Computed values

formula & case & theory & remark & result \\
\hline
elementary step CH3OH* → CH3* + OH* on Mo(110) at an Cl precoverage of 5.3 nm⁻² & 1.12 nm² cell & optB88-vdW//rev-vdW-DF2 & the same calculation in rev-vdW-DF2 missed its lab check on clean surfaces' barriers; the layer rearranges into a higher form than its reference, and a lower one may exist; a structure isn't fully relaxed; a lower path, on which other bonds change too, may exist & E_a,rev (from separately adsorbed products) 2.39 eV \\
gaseous Ir(C5Me5)(cod) & name: (1,5-cyclooctadiene)(pentamethylcyclopentadienyl)iridium & G0W0@ωB97X-D3(BJ)//ωB97X-D3(BJ) & not checked against measurements & binding energy of the occupied level numbered 1 from the HOMO, degenerate sets counted once 6.7 eV; binding energy of the occupied level numbered 2 from the HOMO, degenerate sets counted once 7.3 eV; binding energy of the occupied level numbered 3 from the HOMO, degenerate sets counted once 7.6 eV; binding energy of the occupied level numbered 4 from the HOMO, degenerate sets counted once 8.1 eV; binding energy of the occupied level numbered 5 from the HOMO, degenerate sets counted once 8.4 eV; binding energy of the occupied level numbered 6 from the HOMO, degenerate sets counted once 9.3 eV \\
the reactant complex of the gas-phase protolysis HfCl4 + CH3C(O)OH → Hf(CH3C(O)O)Cl3 + HCl & singlet & ωB97X-D3(BJ) & - & separation of the hydrogen and chlorine atoms between which the reaction forms a bond 2.10 Å; Mayer bond index of the H-Cl bond that the reaction creates 0.14 \\
originally adsorbate-free Si(100) with buckled dimer rows in p(2×2) order, with 6.8 N nm⁻² added by adsorption & 1.18 nm² cell & HSE06//r²SCAN+rVV10 & a rebuilt layer, which a real surface needn't reach; r2SCAN+rVV10 missed its lab check on level shifts & E_vac(modified) − E_vac(unmodified), each relative to the potential deep in the slab 0.24 eV \\
single Re adatom on 1L-MoTe2 & unreacted with the surface & rev-vdW-DF2 & the same calculation in r2SCAN+rVV10 missed its lab check; an atom lies within the surface & −E_ads, relative to the free atom (positive for stable adsorption) 4.76 eV \\
O diffusion along the Σ19 (116)[1-10] symmetric tilt grain boundary in bcc W & - & RPBE & the same calculation in r2SCAN missed its lab check & substitutional O energy relative to the most stable O site there 0.88 eV; interstitial O energy relative to the most stable O site there 0.00 eV \\
a-In–Ga–Zn–O with cation ratio In:Ga:Zn = 1:3:6 & O atom (of those within 4 Å) whose 1s level changes most at an O vacancy holding one H (charge +1) & r²SCAN ΔSCF & not checked against measurements; a learned potential made the glass; some sites include a lasting rearrangement of the glass & 1σ width of the O 1s core-level shift (CLS) distribution for 24 sites 0.40 eV \\
4H-SiC & Ti-for-Si substitution adjacent to a vacant C site (Ti_Si–Va_C), in its lowest form at each charge & DD-r²SCAN & not checked against measurements & defect relaxation volume in charge state +2 at E_F = E_VBM 1.6 Å^3; defect relaxation volume in charge state +2 at E_F = E_CBM 2.6 Å^3; change in formation energy per unit tensile biaxial strain in the (001) plane for charge state +2 with the Fermi level at the valence band maximum -160 meV/%; rate of change of the formation energy with uniaxial-stress tensile strain along [100], q = +2, Fermi energy at the valence band edge, lowest value over orientations -82 meV/%; formation energy change per unit tensile strain under [100] uniaxial stress, highest value over orientations, q = +2, E_F at the valence band maximum -27 meV/% \\
one Cl atom replacing one O atom in a-InGaZnO4 cooled at a rate of 270 K ps⁻¹ & mean over sites & DD-PBE0 + transition-state theory with r²SCAN prefactors & a learned potential made the glass; not checked against measurements; a lower hop is often missed; one hop doesn't show how mobile it is & log₁₀(k/s⁻¹) for the lowest-barrier Cl hop to another site, q = +1, 100 °C -11.3; log₁₀(k/s⁻¹) for the lowest-barrier Cl hop to another site, q = +1, 250 °C -4.2; log₁₀(k/s⁻¹) for the lowest-barrier Cl hop to another site, q = +1, 400 °C -0.3 \\
baddeleyite-type HfO2 & In-for-Hf substitution adjacent to a Zr-for-Hf substitution (In_Hf–Zr_Hf), charge 0, spin 1/2, about C1 symmetry, nucleus: O with 2 Hf at 2.07 to 2.11 Å, 1 O at 2.33 Å and 1 In at 2.49 Å, with the most spin & HSE & - & spin-up minus spin-down p occupation in the atom's PAW sphere 0.530 electrons \\
gaseous YCl3(NCMe) & name: (acetonitrile)trichloroyttrium & r²SCAN-D4//ωB97X-D3(BJ) & not checked against measurements & EA (adiabatic, to the rearranged anion) 1.61 eV; anion vertical detachment energy (after anion rearrangement) 3.44 eV \\
MgZnO2 (Pmc21) with Al on 6.25% of the Mg sites (1.3×10²¹ cm⁻³) & ordered alloy, periodic array of neutral dopants, at the undoped r2SCAN lattice, no spin-orbit coupling & LAK on r²SCAN geometries & the same calculation in HSE06 missed its lab check & Fermi level relative to the valence band maximum 3.887 eV; energy upshift ΔE of the fundamental absorption edge 1.045 eV; optical effective mass of electrons m*_opt 0.508 m₀; unscreened plasma energy ħω_p 1.90 eV \\